Computed values

According to r²SCAN, an O atom (bonded to 2 In and 2 Ga; to 2 In and 1 Ga without the defect; 2.62 Å from the defect) at an O vacancy holding one H (charge -1; as H on metal; the missing O was bonded to 2 In and 1 Ga; nearest metals Ga at 1.6 Å, In at 1.9 Å, In at 2.3 Å, In at 3.2 Å and Zn at 3.3 Å) in amorphous In-Ga-Zn oxide (In:Ga:Zn = 1:2:1) (remark: such values missed their lab check; a learned potential made the glass; metals trap two of the electrons, and in HSE06 such forms are almost never as stable as charge +1) has a quadrupole coupling C_Q of ¹⁷O of -3.74 MHz and a field-gradient asymmetry η of 0.30.
According to LAK on r²SCAN geometries, an O atom (bonded to 2 In and 2 Zn at 1.94 to 2.22 Å) in amorphous multicomponent oxide with In, Ga and Zn cations in a mole ratio of 2:1:2 (pristine structure from quench run 2) (remark: such values missed their lab check; a learned potential made the glass) has a quadrupole coupling C_Q of ¹⁷O of -3.43 MHz.
At the LAK on r²SCAN geometries level, an O atom (bonded to 2 In and 1 Ga; 3.63 Å from the defect) at an O vacancy holding one H (charge +1; as H on metal; the missing O was bonded to 2 In and 2 Zn; nearest metals Zn at 1.9 Å, In at 2.0 Å, In at 2.4 Å, Zn at 2.5 Å and Zn at 3.8 Å) in amorphous InGaZnO4 (a-InGaZnO4) (remark: such values missed their lab check; a learned potential made the glass) shows a quadrupole coupling C_Q of ¹⁷O of 3.91 MHz.
At the HSE06 on r²SCAN geometries level, an O atom (bonded to 3 In; to 4 In without the defect; 3.28 Å from the defect) at an O vacancy (charge +2; the missing O was bonded to 4 In; nearest metals In at 2.0 Å, In at 2.2 Å, In at 2.3 Å, In at 3.0 Å and Ga at 3.2 Å) in non-crystalline In-Ga oxide of metal composition In:Ga = 3:1 (remark: such values missed their lab check; a learned potential made the glass) shows a quadrupole coupling C_Q of ¹⁷O of 4.38 MHz.
According to LAK on r²SCAN geometries, an O atom (bonded to 3 In at 2.00 to 2.10 Å) in non-crystalline In-Ga oxide of metal composition In:Ga = 2:1 (pristine structure from quench run 2) (remark: such values missed their lab check; a learned potential made the glass) has a quadrupole coupling C_Q of ¹⁷O of 5.16 MHz.
According to LAK on r²SCAN geometries, an O atom (bonded to 2 In, 1 Ga and 1 Zn; 2.95 Å from the defect) at interstitial H (charge -1; as H on metal; nearest metals In at 1.7 Å, Ga at 2.5 Å, Ga at 2.6 Å, Ga at 3.3 Å and Ga at 3.3 Å) in amorphous multicomponent oxide with In, Ga and Zn cations in a mole ratio of 2:2:1 (remark: such values missed their lab check; a learned potential made the glass; the structure isn't a minimum in HSE06; usually not the lowest form at this charge) has a quadrupole coupling C_Q of ¹⁷O of -2.97 MHz.
According to HSE06 on r²SCAN geometries, an O atom (bonded to 3 Ga at 1.82 to 1.91 Å) (the higher in coupling of 2 such) in amorphous Ga2O3 (a-Ga2O3) (pristine structure from quench run 2) (remark: such values missed their lab check; a learned potential made the glass) has a quadrupole coupling C_Q of ¹⁷O of 5.32 MHz.
At the LAK on r²SCAN geometries level, an O atom (bonded to 2 Ga and 1 Zn at 1.84 to 2.02 Å) in amorphous Ga-Zn oxide (Ga:Zn = 1:1) (defect-free, quenched sample 1) (remark: such values missed their lab check; a learned potential made the glass) shows a quadrupole coupling C_Q of ¹⁷O of 4.41 MHz.